First-principles data

At the LC-ωPBE-D3(BJ)/SMD//B3LYP-D4 level, the aqueous cleavage of the Ge-Si bond of GeH2(SiH3)-SiH3 (a cluster model of SiGe) by OH⁻ (4 further explicit waters, etchant at 1 mol/L, direct path with no adduct) (remark: this method missed its lab check; ωB97M-V's barriers for Ge and SiGe are far above those from measured etch rates) shows a free energy of activation ΔG_act (25 °C, max. rise from reactants or any prior minimum) of 131.1 kJ/mol and a log10(k_Eyring/s⁻¹) per bond at 25 °C with 1 mol/L etchant of -10.2. According to LC-ωPBE-D3(BJ)/SMD//B3LYP-D4, aqueous-phase scission of the Si-N linkage of the cluster Si(NH2)2(OH)-NH2 (model for Si3N4) by HO2⁻, keeping the anion's O-O bond unbroken (3 additional explicit waters, etchant concentration 1 mol/L, associative mechanism, alternative to the lowest-energy path located) (remark: this method missed its lab check; ωB97M-V's Si-N barriers are far below those from measured etch rates) has a free energy of activation ΔG_act (25 °C, max. rise from reactants or any prior minimum) of 40.6 kJ/mol.